Simulation summary

- CrFeRh14 (P4/mmm), neutral Rh vacancy (site 5 of 5), 32-atom cell, from the pure elements: vdW-DF-C09 (remark: doubtful: it includes the strain energy of another functional's geometry) formation energy E_f 2.57 eV
- InAl2AsSb2 (010) (Imm2), slab thickness = 19.4 Å: r²SCAN electron affinity χ 4.16 eV
- Mg2PdAu8 (C2/m): r2SCAN+SOC density of states N(E) averaged over approximately E_F ± 0.4 eV 0.274 states/eV per atom
- ScMo5 (100) (C2/m), slab thickness = 19.1 Å: r²SCAN density of states N(E) averaged over approximately E_F ± 0.2 eV 0.798 states/eV per atom
- Tl3FeCl5 (Fmmm): PBEsol a 11.56 angstrom, cell length b 11.56 angstrom, lattice parameter c 14.49 angstrom
- In3Ga2AlAs6 (Pmm2), neutral As vacancy (site 2 of 4), 24-atom supercell, elemental reference states: r2SCAN+SOC (remark: doubtful: it includes the strain energy of another functional's geometry) formation energy E_f 3.04 eV
- SiGeO4 (Cmmm), neutral O vacancy (next to 1 Ge and 2 Si), 24-atom supercell, elemental reference states: r²SCAN formation energy E_f 5.15 eV
- IrNi3 (P4/mmm), In at the Ir position, 1 of 8 replaced: r²SCAN a 2.604 angstrom, lattice parameter c 6.969 angstrom, average of the 12 shortest interatomic distances from the doping site 2.645 angstrom, change in cell volume per atom 1.188 %